{"compound": "aluminate sodalite Al₆Ca₄O₁₂Te", "system": "at 600 kelvin", "method": "r²SCAN", "50% thermal conductivity accumulation frequency [cm-1]": 87, "90% thermal conductivity accumulation frequency [cm-1]": 465}
{"compound": "C4H4Li2O6", "space_group": "Cc", "system": "at 300 K", "method": "r2SCAN+rVV10", "50% thermal conductivity accumulation frequency [cm-1]": 55, "90% thermal conductivity accumulation frequency [cm-1]": 134}
{"compound": "tritin tetroxide", "space_group": "Pbam, orthorhombic", "system": "at 600 kelvin", "method": "r²SCAN", "50% thermal conductivity accumulation frequency [cm-1]": 48, "90% thermal conductivity accumulation frequency [cm-1]": 208}
{"compound": "Sc₂SrS₄", "space_group": "Pnma, orthorhombic", "system": "at 600 kelvin", "method": "r²SCAN", "50% thermal conductivity accumulation frequency [cm-1]": 67, "90% thermal conductivity accumulation frequency [cm-1]": 188}